MoNbSi$_4$ in C2/m, no. 12 by PET-OMAD-S (machine-learned potential) → bulk modulus K 178 GPa
Cu$_2$Si in Fm$\bar{3}$m, no. 225 by DFT (LDA) → bulk modulus K 142 GPa
Ga$_2$Sc$_2$InYN$_6$ in Cm, no. 8 by hybrid DFT (HSE06) → bulk modulus K 141 GPa
Ga$_3$Al$_2$P$_3$Se$_3$ in Pm, no. 6 by DFT (PBEsol) → bulk modulus K 57 GPa
PdBaS$_2$O$_6$ in C2/c, no. 15 by MACE-MPA-0 (machine-learned potential) → bulk modulus K 35 GPa
SnTlYI$_6$ in P312, no. 149 by BLYP → bulk modulus K 10 GPa
SnAlTe$_3$ in P$\bar{3}$1m, no. 162 by rVV10 → bulk modulus K 27 GPa
HfTiNi2Si8 in P2/m by PET-OMat-S (machine-learned potential) → bulk modulus K 128 GPa
InNa$_2$SbI$_6$ in R3, no. 146 by DFT (PBEsol) → bulk modulus K 14 GPa
NbTa$_2$AsN$_2$ in Amm2, no. 38 by PET-OMAD-S (machine-learned potential) → bulk modulus K 258 GPa
Hf4InGeN2 in P-6m2 by PET-OMat-S (machine-learned potential) → bulk modulus K 152 GPa
MgLaAu2Zn2 in P-3m1 by vdW-DF2 → bulk modulus K 56 GPa
Pt$_3$V$_2$ in I4/mmm, no. 139 by DFT (PBEsol) → bulk modulus K 268 GPa
Sb$_2$AlNAs$_2$ in P3m1, no. 156 by DFT (PBEsol) → bulk modulus K 49 GPa
Au$_2$VTi$_5$ in P$\bar{4}$m2, no. 115 by DFT (PBEsol) → bulk modulus K 162 GPa
ZnAgAu$_2$ in Pm, no. 6 by PET-OMAD-S (machine-learned potential) → bulk modulus K 135 GPa
CuAgCdSnS2Te2 in C2 by rev-vdW-DF2 → bulk modulus K 47 GPa
Nb$_2$GaLuO$_8$ in Cm, no. 8 by MACE-MPA-0 (machine-learned potential) → bulk modulus K 140 GPa
Li$_6$PO$_5$I in F$\bar{4}$3m, no. 216 by SevenNet-l3i5 (machine-learned potential) → bulk modulus K 55 GPa
TlMg$_3$N in Pm$\bar{3}$m, no. 221 by DFT (r2SCAN) → bulk modulus K 78 GPa
CaZrPd2 in P4/mmm by hybrid DFT (HSE06) → bulk modulus K 80 GPa
antiperovskite GaCr$_3$N by PET-OMAD-S (machine-learned potential) → bulk modulus K 239 GPa
CrWNb$_4$ in P4/mmm, no. 123 by DFT (PBEsol) → bulk modulus K 211 GPa
Mn$_2$Mg$_2$SeTe$_3$ in P$\bar{4}$m2, no. 115 by DFT (PBEsol) (remark: not the ground state) → bulk modulus K 43 GPa
IrLiRb$_2$I$_6$ in P$\bar{3}$m1, no. 164 by PET-OMAD-S (machine-learned potential) → bulk modulus K 9 GPa
InLuO$_3$ in Imma, no. 74 by DFT (PBEsol) → bulk modulus K 154 GPa
Al$_3$Hg$_2$ZnSc$_6$ in Cmmm, no. 65 by DFT (PBEsol) → bulk modulus K 84 GPa
CuBaPF in P4/nmm, no. 129 by DFT (PBEsol) → bulk modulus K 70 GPa
FeCuSe$_2$ in P$\bar{4}$m2, no. 115 by rVV10 (remark: not the ground state) → bulk modulus K 27 GPa
NiLuSiN in P4/nmm, no. 129 by DFT (PBEsol) → bulk modulus K 170 GPa
Sr2CrO2Cl2 in I4/mmm by DFT (PBEsol) (remark: not the ground state) → bulk modulus K 67 GPa
Al$_2$Co$_2$SiGe in Imma, no. 74 by DFT (PBEsol) → bulk modulus K 132 GPa